First-principles data

Q: What does r²SCAN+D3(BJ) give for SSeV (space group P3m1, No. 156) (superlattice with a 3 + 3 repeat)?
A: The calculated band gap is 0.00 eV.

Q: What does DFT-PBEsol give for CGa2GeTi4 (space group P-6m2, No. 187) (superlattice with a 2 + 2 repeat)?
A: The calculated band gap is 0.00 eV.